Within RPBE on rescaled rev-vdW-DF2 geometries, Ge substituting for one Si atom at a depth of 4.5 Å in Mo/Si-terminated tetragonal MoSi2(110) (remark: the same calculation in rev-vdW-DF2 missed its lab check on pure metals) is found to have a ΔE_sub (Ge from Ge(s), Si to Si(s)) of 0.71 eV.

Within RPBE on rescaled rev-vdW-DF2 geometries, Si_Ir in IrSi(011) (Si termination, depth 0.6 Å) (b < a < c setting, Si relaxes off-site) (remark: the same calculation in rev-vdW-DF2 missed its lab check on pure metals; metastable, as the impurity lies lower away from the site) is found to have a ΔE_sub (Si from Si(s), Ir to Ir(s)) of 0.87 eV.

Within RPBE on rescaled rev-vdW-DF2 geometries, a single C dopant replacing a host atom 1.5 Å under the W(100) surface (C moves off-site on relaxation) (remark: the same calculation in rev-vdW-DF2 missed its lab check on pure metals; metastable, as a structure with a displaced host atom lies over 1 eV lower) is found to have a substitutional incorporation energy (C supplied by gaseous CH4 minus 2 H2, displaced W going to crystalline W) of 1.92 eV and an E_segr from a like site at 4.6 Å depth to this site (negative if exothermic) of -2.46 eV.

Within r2SCAN+rVV10 on rescaled rev-vdW-DF2 geometries, Si substituting for one Ru atom at a depth of 1.3 Å in Al-terminated RuAl(100) (remark: the same calculation in rev-vdW-DF2 missed its lab check on pure metals) is found to have a ΔE_sub (Si from Si(s), Ru to Ru(s)) of 1.54 eV and an E_segr from a like site at 4.3 Å depth to this site (negative if exothermic) of 0.92 eV.

a single Cl dopant replacing a host atom 4.5 Å under the Pd(111) surface was studied in r2SCAN+rVV10 on rescaled rev-vdW-DF2 geometries (remark: the same calculation in rev-vdW-DF2 missed its lab check on pure metals), where its formation energy of substitutional Cl on the Pd site relative to HCl(g) − 1/2 H2(g) and Pd(s) equals 2.12 eV.

Within r2SCAN+rVV10 on rescaled rev-vdW-DF2 geometries, Al-terminated γ-TiAl(110) with one Al atom replaced by P at a depth of 2.7 Å (planes indexed using the cell with four atoms) (remark: the same calculation in rev-vdW-DF2 missed its lab check on pure metals; the slab may have a lower magnetic state) is found to have a ΔE for host + PH3(g) → host with P in place of one Al + 3/2 H2(g) + Al(s) of -0.50 eV and an E_segr from a like site at 5.5 Å depth to this site (negative if exothermic) of 0.13 eV.

a single B-for-Al substitution in the uppermost atomic plane of Al(111) (B moves off-site on relaxation) was studied in BEEF-vdW on rescaled rev-vdW-DF2 geometries (remark: the same calculation in rev-vdW-DF2 missed its lab check on pure metals), where its ΔE for host + BH3(g) → host with B in place of one Al + 3/2 H2(g) + Al(s) equals 0.75 eV and its E_segr from a like site at 4.7 Å depth to this site (negative if exothermic) equals -0.29 eV.

Within RPBE on rescaled rev-vdW-DF2 geometries, a single O_Si defect 1.9 Å beneath the Si-terminated NbSi2(10-12) surface (O moves off-site on relaxation) (remark: the same calculation in rev-vdW-DF2 missed its lab check on pure metals; metastable, as a structure with a displaced host atom lies lower) is found to have a ΔE for host + H2O(g) → host with O replacing one Si + H2(g) + Si(s) of 1.87 eV and an E_segr from a like site at 4.1 Å depth to this site (negative if exothermic) of -1.18 eV.

C in place of one Ir atom 3.8 Å below the Ir(100) surface (C relaxes off the site) was studied in r2SCAN+rVV10 on rescaled rev-vdW-DF2 geometries (remark: the same calculation in rev-vdW-DF2 missed its lab check on pure metals; the real surface reconstructs, unlike this one), where its substitutional incorporation energy (C supplied by gaseous CH4 minus 2 H2, displaced Ir going to crystalline Ir) equals 4.61 eV.

Within RPBE on r2SCAN geometries, Mo-site Rh in amorphous Mo2C (averaged over the different sites) (remark: not checked against measurements; a learned potential made the glass) is found to have a formation energy of the substitutional atom, bulk Rh and Mo references of 0.10 eV.

Within rev-vdW-DF2, substitutional Ag at the Si site 0.6 Å below the Co/Si-terminated CoSi(100) surface (Ag moves off-site on relaxation) (remark: this method missed its lab check on pure metals; the clean slab may be magnetic) is found to have a ΔE_sub (Ag from Ag(s), Si to Si(s)) of 2.07 eV.

Within rev-vdW-DF2, As in place of one Ti atom 4.2 Å below the TiN(100) surface (remark: this method missed its lab check on pure metals) is found to have a ΔE for host + AsH3(g) → host with As in place of one Ti + 3/2 H2(g) + Ti(s) of 5.99 eV.

the Al/Sc-terminated (111) face of Al3Sc with one titanium atom substituted at a top-layer aluminum site was studied in RPBE on rescaled rev-vdW-DF2 geometries (remark: the same calculation in rev-vdW-DF2 missed its lab check on pure metals; not fully relaxed; magnetic, but relaxed without spin), where its ΔE_sub (Ti from Ti(s), Al to Al(s)) equals 0.94 eV and its E_segr from a like site at 4.9 Å depth to this site (negative if exothermic) equals 0.14 eV.

Within rev-vdW-DF2, Hf substituting for one Rh atom 4.5 Å beneath the stepped Rh(211) surface (remark: this method missed its lab check on pure metals) is found to have a ΔE_sub (Hf from Hf(s), Rh to Rh(s)) of -2.25 eV.

F substituting for one Al atom at a depth of 2.1 Å in Al/Co-terminated CoAl(110) (F moves off-site on relaxation) was studied in BEEF-vdW on rescaled rev-vdW-DF2 geometries (remark: the same calculation in rev-vdW-DF2 missed its lab check on pure metals; magnetic, but relaxed without spin), where its formation energy of substitutional F on the Al site relative to HF(g) − 1/2 H2(g) and Al(s) equals 4.89 eV and its E_segr from a like site at 4.1 Å depth to this site (negative if exothermic) equals -0.47 eV.

Within RPBE on rescaled rev-vdW-DF2 geometries, a single Zn dopant replacing a host atom 5.2 Å under the Mo(111) surface (remark: the same calculation in rev-vdW-DF2 missed its lab check on pure metals) is found to have a ΔE_sub (Zn from Zn(s), Mo to Mo(s)) of 0.96 eV.